Simulation summary

Formula; Symmetry; System; Theory; Result
kyawthuite (BiSbO₄); #15; +3.6% shear strain between [010] and [001]; PBEsol; "strain-induced change in total energy 4.937 meV atom⁻¹; σ_shear 3.356 GPa"
CsCrP2Se7; C2; -; PBE; "shortest P–neighbor distance in the first coordination shell 2.209 Å; longest P bond length in the first coordination shell 2.327 Å"